Computed values

## CrCsP2S7 in C2
DFT (r2SCAN) results
closest P–S contact distance: 2.02 Å
closest Cr–S contact distance: 2.42 Å
closest Cs–S contact distance: 3.59 Å